DFT results

* Si–O bond cleavage in Si(OH)2F-OSiH3 (a cluster model of SiO2) by H3PO4 in aqueous solution, 1 further explicit water, etchant at 1 mol/L, associative path: LC-ωPBE-D3(BJ)/SMD//B3LYP-D4 (remark: this method missed its lab check) ΔGRC relative to isolated reactants (T = 25 °C) 12.2 kJ mol⁻¹, Gibbs free energy of the first transition state (Si-O bond formation) relative to the separated reactants at 25 °C 30.3 kJ mol⁻¹, Gibbs energy change from the separated reactants to the first intermediate (adduct) at 25 °C 21.5 kJ mol⁻¹, G_rel of the 2nd TS (H transfer, 25 °C, reference: reactants at infinite separation) 53.9 kJ mol⁻¹, G_rel of intermediate 2 (adduct, 25 °C, reference: reactants at infinite separation) 51.8 kJ mol⁻¹, ΔGPC relative to isolated reactants (T = 25 °C) 27.9 kJ mol⁻¹